Computed values

According to r2SCAN + Landauer transport, the bcc Mo Σ7(321)[-111] symmetric tilt GB with Cu solute (substitutional solute on the Mo site, 5.38 atoms nm⁻²) (remark: this method missed its lab check on pure metals' clean boundaries; may not be converged) has an increase in resistance-area product over the clean boundary of 0.257 fΩ m², a RA product of 1.02 fΩ m², a mean electron reflectivity of 54.9 % and a ballistic Landauer conductance per unit area of 0.5368 ×10¹⁵ S/m².

According to r2SCAN + Landauer transport, H segregated at the fcc Ir Σ5 (310)[001] symmetric tilt GB (interstitial solute, areal density 1.07 nm⁻²) (remark: this method missed its lab check on pure metals' clean boundaries; may not be converged) has an increase in resistance-area product over the clean boundary of 0.006 fΩ m², a RA product of 0.795 fΩ m², a mean electron reflectivity of 61.9 % and a ballistic Landauer conductance per unit area of 0.7787 ×10¹⁵ S/m².

According to LAK + Landauer transport, interstitial F solute at the asymmetric 52.2° Σ75 (3 -4 0)/(2 -11 10) boundary in fcc Cu (number 33 of 62 candidate sites, most stable first, ranked by a machine-learned force field, solute areal density 1.04 nm⁻²) (remark: the same calculation in r2SCAN missed its lab check on pure metals' clean boundaries; the solute changed the boundary's structure) has an increase in resistance-area product over the clean boundary of 0.090 fΩ m², a RA product of 0.292 fΩ m², a mean electron reflectivity of 25.4 % and a ballistic Landauer conductance per unit area of 0.8703 ×10¹⁵ S/m².

According to PBEsol + Landauer transport, interstitially dissolved F at the Σ3 (112)[1-10] symmetric tilt grain boundary in CsCl-type NiAl (1.24 solutes per nm² of boundary) (remark: the same calculation in r2SCAN missed its lab check on pure metals' clean boundaries; may not be converged) has an increase in resistance-area product over the clean boundary of 0.128 fΩ m², a RA product of 0.408 fΩ m², a mean electron reflectivity of 30.0 % and a ballistic Landauer conductance per unit area of 0.7353 ×10¹⁵ S/m².

According to LAK + Landauer transport, interstitial O at the (8 -9 1 12)/(3 2 -5 -18) asymmetric grain boundary (64°) of hcp Ru (number 12 of 159 candidate sites, most stable first, ranked by a machine-learned force field, solute areal density 0.8 nm⁻²) (remark: the same calculation in r2SCAN missed its lab check on pure metals' clean boundaries; the solute changed the boundary's structure) has an increase in resistance-area product over the clean boundary of 0.048 fΩ m², a RA product of 0.746 fΩ m², an average electron reflection coefficient, incident from the (8 -9 1 12) grain of 55.5 %, an average electron reflection coefficient, incident from the (3 2 -5 -18) grain of 57.3 % and a ballistic Landauer conductance per unit area of 0.7556 ×10¹⁵ S/m².

At the r2SCAN + Landauer transport level, a symmetric Σ5 [001] tilt grain boundary on the (310) plane of CsCl-type RuAl containing Ti in place of Al (3.55 solutes per nm² of boundary) (remark: this method missed its lab check on pure metals' clean boundaries; the solute hardly binds there; the solute's site lies off the boundary plane; may not be converged) shows an increase in resistance-area product over the clean boundary of 0.13 fΩ m², a RA product of 2.52 fΩ m², a mean electron reflectivity of 76.7 % and a ballistic Landauer conductance per unit area of 0.3043 ×10¹⁵ S/m².

According to r2SCAN + Landauer transport, P segregated at the fcc Rh Σ5 (210)[001] symmetric tilt GB (interstitial solute, areal density 6.19 nm⁻²) (remark: this method missed its lab check on pure metals' clean boundaries; may not be converged) has an increase in resistance-area product over the clean boundary of 0.209 fΩ m², a RA product of 0.518 fΩ m², a mean electron reflectivity of 54.9 % and a ballistic Landauer conductance per unit area of 1.061 ×10¹⁵ S/m².